First-principles data

orthorhombic Sb₂Se₂S (space group Pnma) (temperature: 900, bands: hse06, carriers: electrons, doping: 19) was studied in strained cells' levels (r²SCAN, without spin-orbit coupling), where its electrons' deformation potential equals 2.6 eV.
tetragonal TaAu₂CuTe₄ (space group P4̄2m) (temperature: 600, bands: hse06, carriers: electrons, doping: 19) was studied in strained cells' levels (r²SCAN, without spin-orbit coupling), where its electrons' deformation potential equals 1.6 eV.
monoclinic ScYTe₂Se₂ (space group C2/c) (temperature: 600, bands: hse06, carriers: electrons, doping: 19) was studied in strained cells' levels (r²SCAN, without spin-orbit coupling), where its electrons' deformation potential equals 5.5 eV.
Within strained cells' levels (r²SCAN, without spin-orbit coupling), tetragonal CdCu₂O₄ (space group I4₁/a) (temperature: 900, bands: hse06, carriers: electrons, doping: 19) is found to have an electrons' deformation potential of 1.5 eV.
rhombohedral CsGe₇P₁₅ (space group R3m) (temperature: 900, bands: hse06, carriers: electrons, doping: 19) was studied in strained cells' levels (r²SCAN, without spin-orbit coupling), where its electrons' deformation potential equals 1.5 eV.
Within strained cells' levels (r²SCAN, without spin-orbit coupling), orthorhombic LaOS (space group Cmce) is found to have an electrons' deformation potential of 2.5 eV.
Within strained cells' levels (r²SCAN, without spin-orbit coupling), CsSn3Sb3 (space group Pnma) (temperature: 900, bands: hse06, carriers: electrons, doping: 19) is found to have an electrons' deformation potential of 2.1 eV.
Within strained cells' levels (r²SCAN, without spin-orbit coupling), monoclinic Cu₂SiTe₃ (space group Cc) (temperature: 900, bands: hse06, carriers: electrons, doping: 19) is found to have an electrons' deformation potential of 4.5 eV.
Within strained cells' levels (r²SCAN, without spin-orbit coupling), Pb2SnGeTe4 (space group Cm) (temperature: 600, bands: hse06, carriers: electrons, doping: 19) is found to have an electrons' deformation potential of 3.5 eV.
Within strained cells' levels (r²SCAN, without spin-orbit coupling), rhombohedral GaInTe₂ (space group R3m) (temperature: 600, bands: hse06, carriers: electrons, doping: 19) is found to have an electrons' deformation potential of 2.2 eV.
cubic GaCsGe₂₈P₄ (space group F4̄3m) (temperature: 300, bands: hse06, carriers: electrons, doping: 19) was studied in strained cells' levels (r²SCAN, without spin-orbit coupling), where its electrons' deformation potential equals 3.0 eV.
Within strained cells' levels (r²SCAN, without spin-orbit coupling), trigonal MoTeSe (space group P3̄m1) (temperature: 900, bands: hse06, carriers: electrons, doping: 19) is found to have an electrons' deformation potential of 1.6 eV.